Calculated properties

Crystal; Symmetry; Functional; Result
Bi2IrS4Br; #12; r2SCAN+rVV10; "in-plane effective electron mass m*_e,∥ 0.45 mₑ; electron DOS mass m_de 0.47 mₑ; effective DOS N_c (T = 300 K) 8.1e+18 cm^-3; E_CB2 − E_CB1 0.51 eV; m_h* 0.51 mₑ; m_h* (∥ layers) 0.39 mₑ"
trilithium hexafluorogallate (Li3GaF6); #33; DFT-r2SCAN; "mean Bader charge on lithium atoms 0.92 e; mean Bader charge on gallium atoms 2.20 e; mean Bader charge on fluorine atoms -0.83 e"
Sc2Au2Bi; P4/mbm; DFT-r2SCAN; volume 21.4 Å3/atom
Zr5BN4; #87; DFT-r2SCAN; "4d-projected local density of states at the Fermi level per eV per zirconium atom 0.39; 2p-projected local density of states at the Fermi level per eV per boron atom 0.17; 2p-projected local density of states at the Fermi level per eV per nitrogen atom 0.10"
CaLaZn4; #71; DFT-r2SCAN; "number of electrons in occupied 5d states per La atom 3.1; occupied La 5d band centre relative to E_F -1.82 eV; number of electrons in occupied 4f states per La atom 0.2; occupied La 4f band centre relative to E_F -1.09 eV; number of electrons in occupied 3d states per Zn atom 10; occupied Zn 3d band centre relative to E_F -7.27 eV"
NiRuRh6; #123; DFT-r2SCAN; magnetization M 0.00 μ_B/atom
LaScRuGe2; #119; DFT-r2SCAN; formation enthalpy -0.81 eV per atom
Rb2LaUTe4; #10; r2SCAN+rVV10; m(U) 2.83 μB
Y3Pd7P4; #12; DFT-r2SCAN; "unscreened free-electron (Drude) plasma energy 2.59 eV; smallest principal value of unscreened ħω_p 2.15 eV; energy of the lowest-lying plasmon 16.10 eV; α_s (opaque sample) 51 %; daylight transmittance of a 10 nm film 31 %; hyperbolic bandwidth 0.00 eV"
Mn2Co5SiB2; #127; DFT-r2SCAN; "slope of ln(magnetic moment) vs. ln(volume) 0.64; bulk modulus −V(∂P/∂V) 234 GPa"
BaIr2As2; #15; DFT-r2SCAN; "ω_p 2.17 eV; √⟨v_F²⟩ 3.69 ×10⁵ m/s; product of electrical resistivity ρ and carrier mean free path λ 40.8 ×10⁻¹⁶ Ω m²; minimum plasma energy ħω_p 1.77 eV; largest principal plasma frequency 2.59 eV; ρ × λ (best axis) 28.9 ×10⁻¹⁶ Ω m²"
KSr(NH2)3; P21/c; DFT-r2SCAN; "distance between the nearest nitrogen and hydrogen atoms 1.02 Å; distance between the nearest strontium and nitrogen atoms 2.60 Å; distance between the nearest potassium and nitrogen atoms 2.93 Å"